Computed values

PBEsol run on In4BN2As3 (Cm, no. 8) finished: volume = 19.8 Å³ per atom
PBEsol+SOC run on TiRuFeGe (F-43m) (remark: doubtful: the gap is so narrow that the bands may be crossed or inverted) finished: calculated smallest direct gap = 0.105 eV
r2SCAN run on CsRbV2N4 (F-43m, no. 216) finished: bulk modulus = 116 GPa
PET-OMat-S (machine-learned potential) run on Pt2Pd5Al (Pbam, no. 55), neutral nitrogen interstitial, 32-atom supercell, referenced to the pure elements finished: defect formation energy = 1.72 eV
r2SCAN run on NiRhF6 (P312, no. 149) (remark: without LO-TO splitting) finished: top optical phonon = 559 cm⁻¹
r2SCAN run on Ca2AlGaAs2O2 (Cm) finished: mean electron mass = 0.30 electron masses
MACE-MPA-0 (machine-learned potential) run on Pd2CuAgBr12 (C2/m) (remark: doubtful: it includes the strain energy of another functional's geometry) finished: energy of mixing from PdCuBr6 and PdAgBr6 in the C2/m structure = 0.620 meV/atom
HSE06 run on RuPdP (F-43m, no. 216), (1 1 0)-oriented surface, 7.8 Å thick film finished: density of states within about 0.2 eV of the Fermi level = 0.302 states/eV per atom